Relaxed structures from a DFT study of these cases:
- HfCl4 adsorbed on a full inhibitor layer of 1-hexene (bound by BuCHCH2 → C6H11* + ½ H2; 2.7 per nm²) on bare Cu(111)
- the reaction HfCl4 → HfCl3* + Cl* at a full inhibitor layer of 1-hexene (bound by BuCHCH2 → C6H11* + ½ H2; 2.7 per nm²) on bare Cu(111)
- HfCl4 adsorbed on a full inhibitor layer of 1-hexene (bound by BuCHCH2 → C6H11* + ½ H2; 2.7 per nm²), less one molecule per cell, on bare Cu(111)
- the reaction HfCl4 → HfCl3* + Cl* at a full inhibitor layer of 1-hexene (bound by BuCHCH2 → C6H11* + ½ H2; 2.7 per nm²), less one molecule per cell, on bare Cu(111)

They can include metastable forms and reference structures, such as a clean host or a free molecule. Learned potentials proposed many of the starting structures, and made any amorphous part.

A slab (C24Cl4Cu108H44Hf), relaxed in r2SCAN+rVV10 with the first 54 atoms held:
181
Lattice="13.0813 0 0 -6.5407 11.3288 0 0 0 27.5" pbc="T T F"
Cu 2.907 0 6
Cu 7.267 0 6
Cu 11.628 0 6
Cu 0.727 1.259 6
Cu 5.087 1.259 6
Cu 9.448 1.259 6
Cu -1.454 2.518 6
Cu 2.907 2.518 6
Cu 7.267 2.518 6
Cu 0.727 3.776 6
Cu 5.087 3.776 6
Cu 9.448 3.776 6
Cu -1.454 5.035 6
Cu 2.907 5.035 6
Cu 7.267 5.035 6
Cu -3.634 6.294 6
Cu 0.727 6.294 6
Cu 5.087 6.294 6
Cu -1.454 7.553 6
Cu 2.907 7.553 6
Cu 7.267 7.553 6
Cu -3.634 8.811 6
Cu 0.727 8.811 6
Cu 5.087 8.811 6
Cu -5.814 10.07 6
Cu -1.453 10.07 6
Cu 2.907 10.07 6
Cu 1.454 0 8.055
Cu 5.814 0 8.055
Cu 10.174 0 8.055
Cu -0.727 1.259 8.055
Cu 3.634 1.259 8.055
Cu 7.994 1.259 8.055
Cu 1.454 2.518 8.055
Cu 5.814 2.518 8.055
Cu 10.174 2.518 8.055
Cu -0.727 3.776 8.055
Cu 3.634 3.776 8.055
Cu 7.994 3.776 8.055
Cu -2.907 5.035 8.055
Cu 1.454 5.035 8.055
Cu 5.814 5.035 8.055
Cu -0.727 6.294 8.055
Cu 3.634 6.294 8.055
Cu 7.994 6.294 8.055
Cu -2.907 7.553 8.055
Cu 1.454 7.553 8.055
Cu 5.814 7.553 8.055
Cu -5.087 8.811 8.055
Cu -0.727 8.811 8.055
Cu 3.634 8.811 8.055
Cu -2.907 10.07 8.055
Cu 1.454 10.07 8.055
Cu 5.814 10.07 8.055
Cu 2.172 1.232 10.057
Cu 6.514 1.217 10.13
Cu 10.897 1.237 10.092
Cu -0.018 2.501 10.087
Cu 4.368 2.483 10.071
Cu 8.715 2.493 10.096
Cu 2.156 3.786 10.059
Cu 6.528 3.758 10.086
Cu 10.903 3.759 10.123
Cu -0.043 5.027 10.12
Cu 4.328 5.014 10.091
Cu 8.712 5.024 10.079
Cu 2.164 6.263 10.098
Cu 6.533 6.27 10.068
Cu -4.344 7.54 10.13
Cu 4.353 7.539 10.069
Cu -0.006 7.564 10.111
Cu -2.201 8.793 10.086
Cu 2.155 8.792 10.089
Cu 6.562 8.809 10.103
Cu -4.38 10.036 10.132
Cu 0.02 10.053 10.142
Cu 4.369 10.066 10.076
Cu -2.185 11.315 10.101
Cu 2.157 11.319 10.108
Cu 6.544 11.292 10.136
Cu -2.21 6.25 10.154
Cu 2.875 2.536 12.02
Cu 2.94 10.029 12.035
Cu 2.881 0.017 12.086
Cu 9.421 1.245 12.142
Cu 0.759 1.269 12.091
Cu -1.425 2.484 12.131
Cu 7.231 2.518 12.103
Cu 0.724 3.756 12.111
Cu 5.046 3.76 12.124
Cu 9.414 3.751 12.077
Cu 7.21 5.009 12.114
Cu 0.703 6.277 12.097
Cu 5.065 6.264 12.094
Cu -1.46 7.538 12.09
Cu 2.914 7.518 12.074
Cu 7.219 7.508 12.072
Cu 5.082 8.767 12.074
Cu -1.459 10.045 12.066
Cu 7.272 0.03 12.238
Cu 5.032 1.267 12.218
Cu 2.893 5.014 12.218
Cu 9.346 6.265 12.205
Cu -3.605 8.815 12.233
Cu 5.084 11.285 12.15
Cu -1.447 4.997 12.296
Cu 0.763 8.769 12.287
Cu 7.22 10.035 12.313
Cl 11.065 1.258 14.087
C 8.975 5.579 14.143
H 9.803 3.583 14.16
C 10.064 4.649 14.203
C -3.713 9.289 14.232
H 3.278 9.819 14.207
C 7.598 0.137 14.285
C 0.537 10.149 14.342
C -4.846 10.174 14.328
C -1.671 4.956 14.442
H 8 5.149 14.371
C 1.298 8.957 14.36
H -4.637 11.243 14.376
H 8.647 0.279 14.521
Hf 3.356 3.167 14.534
H -1.755 7.113 14.488
H 7.104 7.626 14.461
H 3.26 8.089 14.512
C 6.905 9.784 14.478
H -0.543 10.047 14.453
H 6.953 0.936 14.626
Cl 4.423 0.952 14.636
Cl 2.348 5.423 14.638
H 9.125 6.532 14.643
H -2.778 9.735 14.554
H 6.923 3.302 14.701
H -1.032 4.112 14.702
H 0.763 8.074 14.696
H -3.859 8.299 14.652
H 6.203 10.578 14.723
H 5.494 8.196 14.836
C 2.752 9.026 14.768
H 5.177 4.985 15.003
C -1.296 6.282 15.05
H -0.216 6.414 14.973
C 6.555 8.414 14.998
C 5.1 4.06 15.6
C 6.393 3.366 15.656
Cl 1.578 2.352 15.866
C 2.946 9.304 16.269
H 3.988 9.597 16.432
C -1.711 6.389 16.526
C 6.878 8.316 16.498
H -2.191 8.505 16.548
H 7.918 2.276 16.566
H 4.717 4.341 16.591
H -2.755 6.077 16.632
H 7.115 6.156 16.587
H 7.938 8.549 16.642
H 2.333 10.165 16.553
C 6.965 2.776 16.717
H 3.257 7.255 16.902
H -0.513 8.158 16.95
H 6.348 0.111 16.964
H 5.493 6.718 16.97
H 1.582 7.771 16.998
H 6.323 9.098 17.027
H -1.116 5.678 17.108
C 6.553 6.952 17.084
C -1.538 7.801 17.071
C 2.612 8.102 17.142
H 4.515 1.719 17.536
C 5.951 0.182 17.979
C 6.357 2.703 18.084
H 6.791 6.913 18.148
H -1.781 7.85 18.134
H -1.333 10.721 18.1
C 5.344 1.555 18.233
H 2.74 8.337 18.201
H 5.853 3.647 18.32
H 0.231 11.308 18.673
H 7.148 2.575 18.83
H 4.914 1.591 19.24

A slab (C24Cu108H44), relaxed in r2SCAN+rVV10 with the first 54 atoms held:
176
Lattice="13.0813 0 0 -6.5407 11.3288 0 0 0 25" pbc="T T F"
Cu 2.907 0 6
Cu 7.267 0 6
Cu 11.628 0 6
Cu 0.727 1.259 6
Cu 5.087 1.259 6
Cu 9.448 1.259 6
Cu -1.454 2.518 6
Cu 2.907 2.518 6
Cu 7.267 2.518 6
Cu 0.727 3.776 6
Cu 5.087 3.776 6
Cu 9.448 3.776 6
Cu -1.454 5.035 6
Cu 2.907 5.035 6
Cu 7.267 5.035 6
Cu -3.634 6.294 6
Cu 0.727 6.294 6
Cu 5.087 6.294 6
Cu -1.454 7.553 6
Cu 2.907 7.553 6
Cu 7.267 7.553 6
Cu -3.634 8.811 6
Cu 0.727 8.811 6
Cu 5.087 8.811 6
Cu -5.814 10.07 6
Cu -1.453 10.07 6
Cu 2.907 10.07 6
Cu 1.454 0 8.056
Cu 5.814 0 8.056
Cu 10.174 0 8.056
Cu -0.727 1.259 8.056
Cu 3.634 1.259 8.056
Cu 7.994 1.259 8.056
Cu 1.454 2.518 8.056
Cu 5.814 2.518 8.056
Cu 10.174 2.518 8.056
Cu -0.727 3.776 8.056
Cu 3.634 3.776 8.056
Cu 7.994 3.776 8.056
Cu -2.907 5.035 8.056
Cu 1.454 5.035 8.056
Cu 5.814 5.035 8.056
Cu -0.727 6.294 8.056
Cu 3.634 6.294 8.056
Cu 7.994 6.294 8.056
Cu -2.907 7.553 8.056
Cu 1.454 7.553 8.056
Cu 5.814 7.553 8.056
Cu -5.087 8.811 8.056
Cu -0.727 8.811 8.056
Cu 3.634 8.811 8.056
Cu -2.907 10.07 8.056
Cu 1.454 10.07 8.056
Cu 5.814 10.07 8.056
Cu 2.174 1.244 10.071
Cu 6.539 1.22 10.101
Cu 10.898 1.242 10.074
Cu -0.002 2.514 10.069
Cu 4.364 2.529 10.12
Cu 8.717 2.512 10.079
Cu -2.173 3.78 10.111
Cu 2.176 3.787 10.107
Cu 6.515 3.756 10.116
Cu -0.037 5.028 10.12
Cu 4.358 4.995 10.125
Cu 8.72 5.033 10.078
Cu 2.171 6.271 10.084
Cu 6.512 6.274 10.093
Cu -4.338 7.535 10.144
Cu 4.356 7.532 10.072
Cu -0.002 7.566 10.111
Cu -2.198 8.792 10.095
Cu 2.156 8.804 10.091
Cu 6.559 8.816 10.106
Cu -4.379 10.035 10.143
Cu 4.362 10.066 10.059
Cu -2.189 11.309 10.073
Cu 2.148 11.32 10.103
Cu 6.556 11.297 10.114
Cu -2.199 6.253 10.174
Cu 0.013 10.061 10.157
Cu 2.947 10.066 12.049
Cu 2.893 0.033 12.079
Cu 5.057 1.237 12.089
Cu 9.464 1.244 12.105
Cu 0.717 1.281 12.092
Cu 2.879 2.512 12.102
Cu 7.284 2.493 12.095
Cu 11.646 2.467 12.087
Cu 9.447 3.73 12.081
Cu 0.734 3.76 12.123
Cu 7.256 5.012 12.076
Cu 0.714 6.276 12.102
Cu -1.456 7.546 12.098
Cu 7.212 7.516 12.068
Cu 2.872 7.557 12.054
Cu 5.068 8.806 12.061
Cu -1.482 10.07 12.081
Cu 5.073 11.327 12.116
Cu 2.9 5.043 12.199
Cu 5.011 6.285 12.15
Cu 9.37 6.254 12.249
Cu 7.281 0.038 12.282
Cu 5.118 3.697 12.321
Cu -1.415 4.987 12.324
Cu -3.612 8.807 12.257
Cu 0.738 8.788 12.284
Cu 7.202 10.071 12.294
C 4.121 5.602 14.055
H 10.051 3.533 14.216
C 9.177 5.511 14.199
C 10.287 4.602 14.281
C -3.708 9.283 14.259
C -4.788 10.235 14.308
H -4.51 11.29 14.261
C 7.551 0.334 14.361
H 3.055 2.776 14.445
C 5.204 4.698 14.38
H 8.22 5.05 14.432
H 6.2 5.138 14.366
H 3.128 5.291 14.399
H 4.318 6.631 14.355
C 1.068 9.128 14.36
H 3.094 9.857 14.423
H -0.675 10.365 14.437
C 0.414 10.39 14.381
C -1.461 4.939 14.511
H 6.989 7.8 14.475
H 2.958 8.117 14.453
C 6.94 9.954 14.473
H 8.603 0.44 14.604
H 6.93 1.18 14.619
H -1.608 7.082 14.551
H -2.748 9.689 14.568
C 5.104 3.38 14.746
H -0.783 4.114 14.721
H 9.302 6.468 14.7
H -3.911 8.321 14.723
H 0.428 8.307 14.67
H 6.288 10.804 14.667
H 4.414 0.711 14.814
H 5.411 8.489 14.798
C 2.497 9.032 14.842
H 6.038 2.883 14.985
H -0.036 6.445 14.996
C 6.48 8.623 15.002
C -1.111 6.273 15.109
C 3.837 2.731 15.221
C 4.022 1.285 15.667
H 3.041 0.859 15.896
H 3.439 3.32 16.063
C 2.634 9.025 16.374
H 7.023 6.333 16.538
C 6.733 8.479 16.508
C -1.505 6.377 16.594
H 2.98 6.9 16.61
H -2.323 8.381 16.59
H 3.664 9.287 16.638
H 5.927 1.507 16.718
H -2.492 5.923 16.73
H 1.284 7.353 16.718
H 7.784 8.706 16.714
H 5.351 6.829 16.793
H 1.994 9.807 16.795
C 4.922 1.116 16.885
H -0.594 8.334 16.917
C 6.39 7.086 17.015
C 2.295 7.668 16.979
H 6.146 9.235 17.042
H 5.024 0.061 17.15
C -1.538 7.815 17.098
H -0.807 5.778 17.189
H 4.502 1.639 17.748
H 6.531 7.004 18.094
H 2.365 7.684 18.069
H -1.737 7.856 18.171

A slab (C18Cl4Cu108H33Hf), relaxed in r2SCAN+rVV10 with the first 54 atoms held:
164
Lattice="13.0813 0 0 -6.5407 11.3288 0 0 0 25" pbc="T T F"
Cu 2.907 0 6
Cu 7.267 0 6
Cu 11.628 0 6
Cu 0.727 1.259 6
Cu 5.087 1.259 6
Cu 9.448 1.259 6
Cu -1.454 2.518 6
Cu 2.907 2.518 6
Cu 7.267 2.518 6
Cu 0.727 3.776 6
Cu 5.087 3.776 6
Cu 9.448 3.776 6
Cu -1.454 5.035 6
Cu 2.907 5.035 6
Cu 7.267 5.035 6
Cu -3.634 6.294 6
Cu 0.727 6.294 6
Cu 5.087 6.294 6
Cu -1.454 7.553 6
Cu 2.907 7.553 6
Cu 7.267 7.553 6
Cu -3.634 8.811 6
Cu 0.727 8.811 6
Cu 5.087 8.811 6
Cu -5.814 10.07 6
Cu -1.453 10.07 6
Cu 2.907 10.07 6
Cu 1.454 0 8.056
Cu 5.814 0 8.056
Cu 10.174 0 8.056
Cu -0.727 1.259 8.056
Cu 3.634 1.259 8.056
Cu 7.994 1.259 8.056
Cu 1.454 2.518 8.056
Cu 5.814 2.518 8.056
Cu 10.174 2.518 8.056
Cu -0.727 3.776 8.056
Cu 3.634 3.776 8.056
Cu 7.994 3.776 8.056
Cu -2.907 5.035 8.056
Cu 1.454 5.035 8.056
Cu 5.814 5.035 8.056
Cu -0.727 6.294 8.056
Cu 3.634 6.294 8.056
Cu 7.994 6.294 8.056
Cu -2.907 7.553 8.056
Cu 1.454 7.553 8.056
Cu 5.814 7.553 8.056
Cu -5.087 8.811 8.056
Cu -0.727 8.811 8.056
Cu 3.634 8.811 8.056
Cu -2.907 10.07 8.056
Cu 1.454 10.07 8.056
Cu 5.814 10.07 8.056
Cu 2.152 1.245 10.095
Cu 6.542 1.232 10.098
Cu 10.908 1.246 10.085
Cu -0.005 2.509 10.094
Cu 4.362 2.505 10.069
Cu 8.725 2.522 10.111
Cu 2.186 3.78 10.066
Cu 6.541 3.772 10.1
Cu 10.877 3.766 10.124
Cu -0.012 5.033 10.072
Cu 4.343 5.022 10.1
Cu -2.185 6.283 10.076
Cu 2.175 6.271 10.109
Cu 6.543 6.254 10.092
Cu 4.358 7.544 10.078
Cu -4.36 7.554 10.095
Cu 0.003 7.561 10.117
Cu -2.203 8.802 10.105
Cu 2.147 8.806 10.114
Cu 6.548 8.816 10.112
Cu 0.011 10.057 10.149
Cu 4.358 10.063 10.07
Cu -2.191 11.312 10.085
Cu 2.148 11.318 10.102
Cu 8.709 5.004 10.152
Cu -4.382 10.038 10.155
Cu -6.518 11.311 10.155
Cu 2.895 0.027 12.103
Cu 9.463 1.222 12.085
Cu 5.048 1.263 12.099
Cu 2.893 2.526 12.081
Cu 7.255 2.496 12.085
Cu 11.63 2.504 12.12
Cu 5.07 3.742 12.092
Cu 0.753 3.809 12.092
Cu -1.43 5.024 12.106
Cu -3.613 6.302 12.083
Cu 0.717 6.269 12.143
Cu 5.069 6.297 12.087
Cu -1.459 7.521 12.094
Cu 2.899 7.544 12.085
Cu 7.253 7.498 12.06
Cu 5.064 8.797 12.095
Cu -1.491 10.066 12.09
Cu 2.928 10.061 12.083
Cu 5.064 11.314 12.109
Cu 0.724 1.294 12.214
Cu 2.898 5.025 12.226
Cu 7.232 5.028 12.243
Cu 7.259 0.04 12.256
Cu 9.489 3.736 12.295
Cu -3.625 8.78 12.263
Cu 0.714 8.759 12.294
Cu 7.206 10.048 12.306
C 7.14 0.033 14.319
H 7.92 2.666 14.322
C 8.326 3.681 14.319
C 7.369 4.748 14.275
C -3.888 8.873 14.294
H -0.986 9.923 14.318
C 0.103 10.025 14.339
C 9.715 3.808 14.438
H 6.667 7.591 14.441
C 0.844 8.838 14.447
H 2.852 9.616 14.38
C 6.831 9.755 14.44
C -4.866 9.925 14.361
H -4.486 10.946 14.431
Hf 1.964 3.44 14.548
H -3.223 5.957 14.465
H 6.422 0.797 14.605
Cl 0.078 1.839 14.631
H 6.364 4.482 14.592
Cl 3.712 5.208 14.569
H -4.221 7.895 14.632
H 8.144 0.202 14.697
H 10.265 2.896 14.664
H -1.687 5.135 14.651
H 7.7 5.703 14.676
H 0.271 7.944 14.686
H 2.744 7.899 14.744
H 5.151 8.43 14.666
H -2.91 9.131 14.691
H 6.262 10.648 14.678
C -2.745 5.085 14.935
C 6.217 8.468 14.925
C 2.268 8.867 14.942
Cl 3.428 1.898 15.57
Cl 0.734 4.835 15.998
C 6.37 8.341 16.449
C 2.39 9.187 16.442
C -2.851 5.213 16.461
H 6.132 6.187 16.569
H -1.319 6.734 16.62
H -2.964 7.376 16.589
H 1.929 10.159 16.64
H 7.437 8.348 16.695
H 3.454 9.292 16.679
H 9.187 5.068 16.761
H 4.634 7.084 16.781
H -2.275 4.401 16.915
H 5.946 9.237 16.917
C -2.342 6.558 16.96
C 5.703 7.093 17.005
H 2.199 7.14 17.138
H 0.691 8.046 17.172
C 1.767 8.124 17.336
H -2.343 6.606 18.05
H 5.82 7.031 18.088
H 1.925 8.358 18.39

A slab (C18Cl4Cu108H33Hf), relaxed in r2SCAN+rVV10 with the first 54 atoms held:
164
Lattice="13.0813 0 0 -6.5407 11.3288 0 0 0 25" pbc="T T F"
Cu 2.907 0 6
Cu 7.267 0 6
Cu 11.628 0 6
Cu 0.727 1.259 6
Cu 5.087 1.259 6
Cu 9.448 1.259 6
Cu -1.454 2.518 6
Cu 2.907 2.518 6
Cu 7.267 2.518 6
Cu 0.727 3.776 6
Cu 5.087 3.776 6
Cu 9.448 3.776 6
Cu -1.454 5.035 6
Cu 2.907 5.035 6
Cu 7.267 5.035 6
Cu -3.634 6.294 6
Cu 0.727 6.294 6
Cu 5.087 6.294 6
Cu -1.454 7.553 6
Cu 2.907 7.553 6
Cu 7.267 7.553 6
Cu -3.634 8.811 6
Cu 0.727 8.811 6
Cu 5.087 8.811 6
Cu -5.814 10.07 6
Cu -1.453 10.07 6
Cu 2.907 10.07 6
Cu 1.454 0 8.056
Cu 5.814 0 8.056
Cu 10.174 0 8.056
Cu -0.727 1.259 8.056
Cu 3.634 1.259 8.056
Cu 7.994 1.259 8.056
Cu 1.454 2.518 8.056
Cu 5.814 2.518 8.056
Cu 10.174 2.518 8.056
Cu -0.727 3.776 8.056
Cu 3.634 3.776 8.056
Cu 7.994 3.776 8.056
Cu -2.907 5.035 8.056
Cu 1.454 5.035 8.056
Cu 5.814 5.035 8.056
Cu -0.727 6.294 8.056
Cu 3.634 6.294 8.056
Cu 7.994 6.294 8.056
Cu -2.907 7.553 8.056
Cu 1.454 7.553 8.056
Cu 5.814 7.553 8.056
Cu -5.087 8.811 8.056
Cu -0.727 8.811 8.056
Cu 3.634 8.811 8.056
Cu -2.907 10.07 8.056
Cu 1.454 10.07 8.056
Cu 5.814 10.07 8.056
Cu 2.174 1.233 10.059
Cu 10.899 1.239 10.076
Cu 0.004 2.521 10.107
Cu 4.366 2.49 10.078
Cu 8.706 2.513 10.137
Cu 2.152 3.784 10.06
Cu 6.522 3.753 10.092
Cu 10.868 3.752 10.111
Cu -0.001 5.018 10.102
Cu 4.349 5.025 10.073
Cu 8.713 4.988 10.14
Cu 6.536 6.249 10.094
Cu -2.186 6.278 10.066
Cu 2.177 6.289 10.088
Cu 8.708 7.545 10.077
Cu 0.001 7.563 10.105
Cu 4.371 7.571 10.114
Cu -2.196 8.808 10.084
Cu 2.148 8.808 10.134
Cu 6.533 8.815 10.139
Cu 4.366 10.044 10.108
Cu -4.383 10.054 10.104
Cu 0.012 10.06 10.143
Cu -6.525 11.304 10.122
Cu -2.183 11.327 10.112
Cu 2.159 11.32 10.089
Cu 6.539 1.242 10.194
Cu 2.857 2.523 12.018
Cu 2.879 -0.001 12.121
Cu 11.639 0.007 12.098
Cu 9.478 1.219 12.085
Cu 0.745 1.282 12.144
Cu 11.65 2.477 12.101
Cu 5.011 3.769 12.105
Cu -1.46 5.029 12.072
Cu 2.905 5.019 12.114
Cu 0.719 6.285 12.1
Cu 5.061 6.274 12.098
Cu 9.439 6.286 12.083
Cu -1.498 7.525 12.077
Cu 2.914 7.529 12.101
Cu 7.268 7.457 12.07
Cu -3.652 8.785 12.132
Cu -1.499 10.042 12.086
Cu 2.933 10.061 12.091
Cu 5.026 1.253 12.216
Cu 7.229 2.56 12.196
Cu 0.722 3.774 12.237
Cu 7.226 4.984 12.178
Cu -5.776 10.047 12.246
Cu 9.522 3.742 12.305
Cu 0.679 8.74 12.296
Cu 5.104 8.795 12.302
Cu 0.768 11.325 12.25
C 7.48 3.609 14.084
C -5.018 9.784 14.246
C 8.842 3.186 14.328
H -2.325 5.975 14.343
C 5.653 8.99 14.349
C 0.224 9.709 14.331
H -0.857 9.877 14.347
C 6.673 9.995 14.32
C 1.035 10.89 14.267
H 8.993 2.108 14.409
H 7.243 4.643 14.356
C 0.653 8.379 14.432
H -4.619 8.789 14.434
H 6.348 11.028 14.441
Hf 2.545 2.882 14.537
H 6.71 2.943 14.478
C 9.981 3.973 14.475
H 6.854 7.19 14.471
H 2.783 8.629 14.451
H -4.369 10.6 14.542
Cl 0.624 4.488 14.599
H -0.133 7.649 14.613
H 2.073 10.786 14.577
H 7.103 0.462 14.656
Cl 4.42 1.236 14.702
H 10.899 3.432 14.698
H 9.033 5.902 14.654
H 2.252 6.97 14.655
H 4.699 9.395 14.695
H 5.16 6.948 14.828
C -3.093 5.415 14.897
C 2.023 8.004 14.935
C 5.987 7.651 14.973
Cl 3.925 4.54 15.486
Cl 1.243 1.493 15.928
H -2.066 7.62 16.178
C -2.789 5.586 16.39
C 6.3 7.788 16.47
C 2.161 8.14 16.461
H -1.814 5.135 16.601
H 7.439 5.946 16.588
H -3.768 7.509 16.621
H 7.132 8.49 16.592
H 3.206 7.943 16.72
H 1.952 9.176 16.748
C -2.786 7.057 16.781
H 9.555 5.033 16.981
H 1.475 6.149 16.964
H 0.206 7.376 17.032
H 5.443 8.25 16.971
H 5.77 5.786 17.12
C 6.631 6.454 17.123
C 1.262 7.186 17.235
H -2.522 7.195 17.83
H 6.954 6.587 18.158
H 1.414 7.292 18.311

A slab (C18Cu108H33), relaxed in r2SCAN+rVV10 with the first 54 atoms held:
159
Lattice="13.0813 0 0 -6.5407 11.3288 0 0 0 25" pbc="T T F"
Cu 2.907 0 6
Cu 7.267 0 6
Cu 11.628 0 6
Cu 0.727 1.259 6
Cu 5.087 1.259 6
Cu 9.448 1.259 6
Cu -1.454 2.518 6
Cu 2.907 2.518 6
Cu 7.267 2.518 6
Cu 0.727 3.776 6
Cu 5.087 3.776 6
Cu 9.448 3.776 6
Cu -1.454 5.035 6
Cu 2.907 5.035 6
Cu 7.267 5.035 6
Cu -3.634 6.294 6
Cu 0.727 6.294 6
Cu 5.087 6.294 6
Cu -1.454 7.553 6
Cu 2.907 7.553 6
Cu 7.267 7.553 6
Cu -3.634 8.811 6
Cu 0.727 8.811 6
Cu 5.087 8.811 6
Cu -5.814 10.07 6
Cu -1.453 10.07 6
Cu 2.907 10.07 6
Cu 1.454 0 8.056
Cu 5.814 0 8.056
Cu 10.174 0 8.056
Cu -0.727 1.259 8.056
Cu 3.634 1.259 8.056
Cu 7.994 1.259 8.056
Cu 1.454 2.518 8.056
Cu 5.814 2.518 8.056
Cu 10.174 2.518 8.056
Cu -0.727 3.776 8.056
Cu 3.634 3.776 8.056
Cu 7.994 3.776 8.056
Cu -2.907 5.035 8.056
Cu 1.454 5.035 8.056
Cu 5.814 5.035 8.056
Cu -0.727 6.294 8.056
Cu 3.634 6.294 8.056
Cu 7.994 6.294 8.056
Cu -2.907 7.553 8.056
Cu 1.454 7.553 8.056
Cu 5.814 7.553 8.056
Cu -5.087 8.811 8.056
Cu -0.727 8.811 8.056
Cu 3.634 8.811 8.056
Cu -2.907 10.07 8.056
Cu 1.454 10.07 8.056
Cu 5.814 10.07 8.056
Cu 2.171 1.246 10.087
Cu 6.537 1.231 10.098
Cu 10.902 1.244 10.082
Cu -0.015 2.512 10.082
Cu 4.354 2.507 10.078
Cu 8.72 2.518 10.114
Cu 2.171 3.763 10.089
Cu 6.534 3.774 10.11
Cu 10.866 3.762 10.122
Cu -0.008 5.024 10.082
Cu 4.35 5.024 10.082
Cu -2.187 6.276 10.074
Cu 2.17 6.281 10.085
Cu 6.54 6.259 10.094
Cu 4.359 7.544 10.079
Cu -4.361 7.553 10.096
Cu 0.002 7.562 10.111
Cu -2.203 8.798 10.107
Cu 2.154 8.8 10.121
Cu 6.55 8.818 10.12
Cu 0.015 10.057 10.149
Cu 4.359 10.064 10.073
Cu -6.524 11.3 10.119
Cu -2.186 11.309 10.084
Cu 2.147 11.317 10.106
Cu 8.699 5.002 10.156
Cu -4.376 10.04 10.165
Cu 2.903 0.038 12.108
Cu 9.467 1.222 12.093
Cu 0.721 1.283 12.11
Cu 5.049 1.274 12.1
Cu -1.437 2.489 12.125
Cu 2.891 2.523 12.138
Cu 7.246 2.507 12.084
Cu 0.723 3.764 12.133
Cu 5.041 3.765 12.108
Cu -1.433 5.016 12.104
Cu 2.89 5.018 12.133
Cu -3.614 6.298 12.081
Cu 0.729 6.255 12.122
Cu 5.047 6.28 12.107
Cu -1.45 7.512 12.091
Cu 2.903 7.515 12.11
Cu 7.246 7.513 12.066
Cu 5.065 8.791 12.094
Cu -1.488 10.069 12.083
Cu 2.938 10.054 12.082
Cu 5.078 11.323 12.121
Cu 7.266 0.045 12.257
Cu 9.49 3.729 12.294
Cu 7.222 5.052 12.256
Cu -3.619 8.766 12.271
Cu 0.724 8.754 12.286
Cu 7.218 10.086 12.307
C 7.172 0.091 14.328
H 7.72 2.826 14.32
C 8.226 3.796 14.337
C 7.379 4.946 14.306
C -3.816 8.807 14.32
H -0.984 10.023 14.287
C 0.108 10.098 14.328
C 9.623 3.77 14.442
C 0.818 8.888 14.425
H 2.838 9.63 14.445
C -4.67 9.958 14.373
H -4.173 10.932 14.378
H -3.017 5.883 14.475
H 6.635 7.84 14.455
C 7.016 9.963 14.466
H 6.467 0.873 14.594
H 6.351 4.784 14.62
H 8.178 0.245 14.707
H 10.06 2.796 14.656
H -1.625 4.85 14.691
H 7.802 5.875 14.679
H -4.24 7.871 14.675
H 0.212 8.013 14.656
H 5.205 8.821 14.65
H -2.802 8.963 14.677
H 6.559 10.925 14.687
H 2.699 7.912 14.757
C 6.261 8.751 14.943
C -2.684 4.953 14.96
C 2.226 8.88 14.97
C -2.796 5.121 16.479
H 6.15 6.413 16.528
H -2.284 7.228 16.517
C 6.345 8.57 16.464
C 2.292 9.158 16.48
H 4.612 7.268 16.579
H 9.234 5.263 16.75
H -0.904 6.145 16.709
H 1.839 10.133 16.685
H 7.398 8.553 16.763
H 3.345 9.235 16.769
C 5.648 7.297 16.926
H 5.901 9.447 16.949
H 10.609 4.194 16.964
C -1.954 6.29 16.972
H 2.009 7.094 17.092
H 0.532 8.059 17.119
C 1.605 8.086 17.316
H 5.638 7.216 18.014
H -2.014 6.405 18.056
H 1.741 8.27 18.383
